| compound | space group | case | method | result |
|---|---|---|---|---|
| ZrC | Fm-3m | added Pd atom, having taken the site of one C, which it pushed off | r2SCAN | Bader charge on Pd -0.99 e; μ(Pd) 0 Bohr magnetons; relaxation volume ΔV_rel 21.3 Å³; shortest palladium-carbon distance 2.18 angstrom; shortest palladium-zirconium distance 2.57 angstrom |
| iridium monosilicide | Pnma, no. 62 | Pd diffusing by the vacancy mechanism, replacing silicon, paired with a silicon vacancy, b the shortest and c the longest axis | r2SCAN | Bader charge of Pd in the lowest-energy configuration -0.12 e; μ(Pd) in the lowest-energy state 0 Bohr magnetons; ground-state relaxation volume 0.4 Å³; shortest Pd-Si distance in the lowest-energy state 2.52 angstrom; shortest Pd-Ir distance in the lowest-energy state 2.58 angstrom |